[HSE06] β-silicon nitride, O at an interstitial site, most stable configuration of each charge state (remark: a doubtful state; not checked against measurements): change in formation energy at a hydrostatic volume change of -1.5% (charge -2, Fermi level at the valence band top) = 84 meV, change in formation energy at a hydrostatic volume change of +1.5% (charge -2, Fermi level at the valence band top) = -100 meV, change in formation energy at -2% biaxial strain in the (001) plane (charge -2, Fermi level at the valence band top) = 181 meV, change in formation energy at -1% strain under uniaxial stress along [100] in the most favourable orientation (charge -2, Fermi level at the valence band top) = -80 meV, change in formation energy at +1% strain under uniaxial stress along [100] in the most favourable orientation (charge -2, Fermi level at the valence band top) = -149 meV
[CCSD(T)//ωB97X-D3(BJ)] ionizing electron–Ir(NH2)3 collision producing Ir(NH2)2 + NH2⁺ + 2e in the gas phase (remark: not checked against measurements; includes a large, rough spin-orbit shift): thermochemical threshold energy at 0 K = 14.48 eV
[rev-vdW-DF2//r2SCAN+rVV10] initially bare cubic TaN(100), after replacing 10.4 N per nm² by O, in-plane supercell area: 0.77 nm2 (remark: a rebuilt layer, which a real surface needn't reach; the starting surface has a lower form): work function = 5.35 eV, change in work function from the unmodified surface = 1.83 eV
[r2SCAN+rVV10] short-circuited Cu(111)/ZrO2(001)/Cu(111) capacitor with a polar Pca2_1 film, thickness 8 cation planes, fcc-Cu strained in plane to the ferroelectric, atomically sharp interfaces, monodomain, polarization with respect to the cubic fluorite phase (remark: the same calculation in HSE06 missed its lab check): electron barrier (interface that the polarization points away from) = 1.97 eV, electron barrier (interface that the polarization points toward) = 2.30 eV, hole barrier (interface that the polarization points away from) = 2.44 eV, hole barrier (interface that the polarization points toward) = 2.11 eV
[LAK on r2SCAN geometries] amorphous InGaZnO4 of low density (4.75 g/cm³), Zn atom (bonded to 5 O; 2.43 Å from the defect) at interstitial H (charge +1; as a hydroxyl; nearest metals Zn at 2.3 Å, Zn at 2.4 Å, In at 2.6 Å, Zn at 2.7 Å and Ga at 2.9 Å) (remark: such values missed their lab check; a learned potential made the glass): quadrupole coupling C_Q of ⁶⁷Zn = -16.5 MHz
[ωB97X-D3(BJ)] gas-phase reaction WCl5 + Si(OOH)(OSiH3)3 → W(OOSi(OSiH3)3)Cl4 + HCl, second reactant: a molecular model of a hydroperoxide; surface modeled: silica: H-Cl distance (new bond in the second product) = 1.28 Å, H-Cl Mayer bond order (new bond in the second product) = 0.99
[HSE06 at r2SCAN's lattice] HfO2 in Pca21, C on O's site next to interstitial H, charge -1, at a 4-fold site of O, C1 symmetry, local vibrational mode: the 2nd highest of 3, a bend or wag of H across its bond to C: harmonic wavenumber = 1027 cm-1
[RPBE] individual Cu atom on the (100) surface of Ni (remark: the same calculation in r2SCAN+rVV10 missed its lab check on barriers): hopping diffusion barrier in the easiest direction = 0.482 eV
[RPBE-D3//r2SCAN+rVV10] TiCl4 adsorbed on the clean α-MoO3(010) surface, molecular adsorbate, areal density 0.77 nm⁻² (remark: not checked against measurements): adsorption energy (negative if bound) = -0.34 eV
[HISS] a C dangling bond (backed by three Si) near the interface of SiO2 on the polar faces of 4H-SiC (model 2), 0.9 Å into the 4H-SiC from interface 2, the C face, (000-1), of 4H-SiC against SiO2 (remark: one site in one model; one charge is only metastable; the same calculation in HSE06 failed its lab check): transition level above valence band of 4H-SiC (+1/0) = -0.22 eV
[optB88-vdW//rev-vdW-DF2] reaction W(Cp)* + H* → W* + CpH* on W(110) (remark: the same calculation in rev-vdW-DF2 missed its lab check; the saddle is only one stage's, and another may be higher; DFT didn't follow the whole path): activation barrier from the separately adsorbed reactants = 1.64 eV
[PBEsol] (312) twin boundary in θ-CuAl2 (remark: not checked against measurements; the cut leaves faces that lie above the crystal's plain ones): work of separation = 2.54 J/m²
[r2SCAN+SOC] La3Pd4Zn4 in Immm, r2SCAN-optimized geometry with lattice parameters a < b < c: mean Fermi velocity = 4.82 ×10⁵ m/s
[ωB97X-D3(BJ)] gas-phase reaction HCl + Si(NH2)4 → NH3 + SiCl(NH2)3, second reactant: a molecular model of an amino group; surface modeled: silicon nitride: H-N distance (new bond in the first product) = 1.01 Å, H-N Mayer bond order (new bond in the first product) = 1.00, Si-Cl distance (new bond in the second product) = 2.07 Å, Si-Cl Mayer bond order (new bond in the second product) = 1.10, Hirshfeld charge on the Si in the second product = 0.44 e
[ωB97M-V/C-PCM//B3LYP-D4] hydrolysis of the Ge-Ge bond in GeH2(GeH3)-GeH3 (a cluster model of germanium) in aqueous solution, direct pathway with no adduct intermediate, in pure water, 3 extra water molecules treated explicitly (remark: this method missed its lab check): Gibbs energy of the reactant complex relative to the separated reactants (25 °C) = 37.6 kJ/mol, Gibbs energy of the intermediate relative to the separated reactants (with the bond broken and a new group on the center, 25 °C) = 171.0 kJ/mol, Gibbs energy of the product complex relative to the separated reactants (25 °C) = 47.6 kJ/mol
[rev-vdW-DF2] *NHN → *N2 + *H on the Hf/N-terminated HfN(100) facet (remark: this method missed its lab check; the program warned about an electronic state): activation barrier from the adsorbed reactant = 0.89 eV
[PBEsol on rescaled r2SCAN geometries] IrAl in Pm-3m, self-supporting film (orientation (110), thickness 0.21 nm), conduction along [001] at 300 K, thickness of 1 atomic plane (remark: not checked against measurements): ballistic conductance per width = 5.22 G₀/nm, ballistic conductance per cross-sectional area = 1.91 ×10¹⁵ S/m², ratio to the bulk's ballistic conductance per area = 5.58, ratio to the bulk's conductivity (at the same constant relaxation time) = 3.57, share of the ballistic conductance in the majority spin channel = 39 %
[r2SCAN+rVV10] wurtzite GaN with 16.7% In on the cation sublattice, (0001) film, equibiaxial strain -3%, one SQS realization, cell contents Ga40In8N48 (remark: not checked against measurements): electromechanical coupling kt² = 0.8 %
[r2SCAN-D4//ωB97X-D3(BJ)] PtBr3⁺ + Br + 2e⁻ channel in electron ionization of gaseous PtBr4 (remark: not checked against measurements; a ground state's spin is unsure): thermochemical threshold energy at 0 K = 11.44 eV
[r2SCAN+SOC] RuSb in Pnma (remark: not checked against measurements): squared Drude plasma energy (along a) = 9.01 eV², squared Drude plasma energy (along b) = 19.6 eV², squared Drude plasma energy (along c) = 11.7 eV²
[r2SCAN-D4//ωB97X-D3(BJ)] gaseous Co(SiH3)(CO)2 (remark: a ground state's spin is unsure): energy of the singlet relative to the triplet = -18.6 kJ/mol
[r2SCAN+rVV10] vacancy-compensated Al-doped Pca2₁ ZrO2, Al on 6.25% of cation sites and vacancies on 1.56% of O sites, (001) film, equibiaxial strain -1%, one SQS realization, cell contents Zr30Al2O63: effective coordination number of Al = 5.0, mean bond length of Al = 1.899 Å, effective coordination number of Zr = 6.6, mean bond length of Zr = 2.132 Å, effective coordination number of O = 3.3, mean bond length of O = 2.114 Å
[CCSD(T)//ωB97X-D3(BJ)] reaction ICl(g) → I(g) + Cl(g) (remark: not checked against measurements): bond dissociation energy at 0 K = 2.03 eV
[PBE0-D3(BJ) on r2SCAN+rVV10 geometries] vitreous HfSiO4, reaction Si-O + H2 → Si-H + H-O of one molecule with one Si-O bond, site selected as typical, Si–O distance 1.62 Å, first shell of 4 O for the attacked Si and 2 Si for the leaving O, Si–O–Si = 133° (remark: not checked against measurements; a learned potential made the glass; the search is unsure in glasses with a metal): energy of the molecule beside the bond before it reacts (relative to the free gas and the empty glass) = -0.11 eV